Computed values

[DFT-r2SCAN] MgZnAsO₄F [C2/c, monoclinic]: ΔH_f = -2.13 eV/atom
[DFT (LDA)] calcium metaantimonate [P4/mmm, tetragonal] (remark: doubtful: it includes the strain energy of another functional's geometry): ΔH_f = -1.84 eV/atom
[DFT (LDA)] PbCo₂Mg₂ [P4/mbm, tetragonal] (remark: doubtful: it includes the strain energy of another functional's geometry): ΔH_f = 0.11 eV/atom
[DFT-HSE06] Ga₁₂Cr [Im-3, cubic]: ΔH_f = 0.10 eV/atom
[optPBE-vdW] Cu₄PtCo₃ [P2/m, monoclinic] (remark: doubtful: it includes the strain energy of another functional's geometry): ΔH_f = 0.09 eV/atom
[DFT-PBEsol] ZnZrMg [P4/nmm, tetragonal]: ΔH_f = -0.13 eV/atom
[DFT-HSE06] AuHf₃N [Pm-3m, cubic] (remark: doubtful: it includes the strain energy of another functional's geometry): ΔH_f = -0.96 eV/atom
[PET-OMat-S (machine-learned potential)] PtTi₅ [C2/m, monoclinic]: ΔH_f = -0.34 eV/atom
[r2SCAN+SOC] Ba2Zn2Sn [C2/c] (remark: doubtful: it includes the strain energy of another functional's geometry): ΔH_f = -0.40 eV/atom
[DFT-HSE06] SnInAu₂ [Pmmn, orthorhombic], geometry optimized from Pmmn (remark: doubtful: it includes the strain energy of another functional's geometry): ΔH_f = -0.19 eV/atom
[MS2] niobium diarsenide [C2/m, monoclinic], C2/m symmetry prior to optimization (remark: doubtful: it includes the strain energy of another functional's geometry): ΔH_f = -0.62 eV/atom
[r2SCAN+rVV10] Au₅Y₂P₂ [P4/mmm, tetragonal]: ΔH_f = -0.54 eV/atom
[RPA@r2SCAN] Nb₂GeSTe [P3m1, trigonal]: ΔH_f = -0.54 eV/atom
[vdW-DF-cx] CrTa₂Ba₃O₉ [P-3m1, trigonal] (remark: doubtful: it includes the strain energy of another functional's geometry): ΔH_f = -3.16 eV/atom
[DFT-PBEsol] Fe₆NbGe₄Si₂ [P6/mmm, hexagonal] (remark: doubtful): ΔH_f = -0.38 eV/atom
[rSCAN] NbHf₂Se₃Te₃ [P3m1, trigonal] (remark: doubtful: it includes the strain energy of another functional's geometry): ΔH_f = -1.05 eV/atom